Calculated properties

- K2S (111) (Fm-3m), film thickness 17.2 Å: LAK ionization energy 3.42 eV
- ordered Hf0.75Ti0.25O2 (001) (Immm), film thickness 10.1 Å: DFT-PBEsol ionization energy 6.89 eV
- PbSn4Se5 (100) (I4/mmm), film thickness 8.5 Å: DFT-PBE ionization energy 4.47 eV
- chalcopyrite CdGeAs2 (I-42d), (110) surface, 12.6 Å film: r2SCAN+D3(BJ)-ATM ionization energy 5.23 eV
- As (Cmce), free-standing 2D crystal, thickness of 5 layers: r2SCAN+D3(BJ) ionization energy 4.47 eV
- CuPt-ordered InGaSb2 (R3m), (11-20) surface, 8.9 Å film: DFT-PBEsol ionization energy 4.59 eV
- wurtzite GaAs (10-10) (P63mc), film thickness 3.4 Å: RPBE+D3 ionization energy 5.12 eV; vs lab value: GaAs (F-43m): ionisation energy 5.4 eV
- Pb5SnSe6 (010) (C2/m), film thickness 12.9 Å: PBE+rVV10L ionization energy 4.34 eV